DFT results

With r2SCAN+rVV10, we obtain for the 121Sb Mössbauer resonance in BaAg₂BiSb in P4/nmm an isomer shift against InSb (Sb) of 1.19 mm/s, a quadrupole coupling (Sb) of -1.88 mm/s, a field gradient Vzz (Sb) of 4.29 ×10²¹ V/m² and a field gradient's asymmetry (Sb) of 0.00. Calculations on the 121Sb Mössbauer resonance in tricopper antimonide in P6₃/mmc with r2SCAN meta-GGA yield an isomer shift against InSb (Sb) of 0.16 mm/s, a quadrupole coupling (Sb) of 2.45 mm/s, a field gradient Vzz (Sb) of -5.59 ×10²¹ V/m² and a field gradient's asymmetry (Sb) of 0.00. Calculations on the 121Sb Mössbauer spectrum of Ti5ZnSb3 in P63/mcm with r2SCAN meta-GGA yield an isomer shift against InSb (Sb) of 1.98 mm/s, a quadrupole coupling (Sb) of 3.00 mm/s, a field gradient Vzz (Sb) of -6.84 ×10²¹ V/m² and a field gradient's asymmetry (Sb) of 0.70. With r2SCAN+rVV10, we obtain for the 121Sb Mössbauer resonance in SnSbS₂Br in P2₁/m an isomer shift against InSb (Sb) of -7.47 mm/s, a quadrupole coupling (Sb) of 6.70 mm/s, a field gradient Vzz (Sb) of -15.3 ×10²¹ V/m² and a field gradient's asymmetry (Sb) of 0.29. With r2SCAN meta-GGA, we obtain for the 121Sb Mössbauer resonance in Ba₂EuSbO₆ in Fm-3m an isomer shift against InSb (Sb) of 8.24 mm/s, a quadrupole coupling (Sb) of 0.03 mm/s, a field gradient Vzz (Sb) of -0.077 ×10²¹ V/m² and a field gradient's asymmetry (Sb) of 0.00. With r2SCAN meta-GGA, we obtain for the 121Sb Mössbauer resonance in Pt₂Sb in Aea2 an isomer shift against InSb (Sb) of 0.21 mm/s, a quadrupole coupling (Sb) of -4.18 mm/s, a field gradient Vzz (Sb) of 9.54 ×10²¹ V/m² and a field gradient's asymmetry (Sb) of 0.71. Calculations on the 121Sb Mössbauer resonance in AgBi₂SbS₅ in Cmc2₁ with r2SCAN+rVV10 yield an isomer shift against InSb (Sb) of -6.01 mm/s, a quadrupole coupling (Sb) of 6.74 mm/s, a field gradient Vzz (Sb) of -15.4 ×10²¹ V/m² and a field gradient's asymmetry (Sb) of 0.16. Calculations on the 121Sb Mössbauer resonance in In₃SbSe₂ in I4/mmm with r2SCAN+rVV10 yield an isomer shift against InSb (Sb) of -0.58 mm/s, a quadrupole coupling (Sb) of -4.89 mm/s, a field gradient Vzz (Sb) of 11.1 ×10²¹ V/m² and a field gradient's asymmetry (Sb) of 0.00.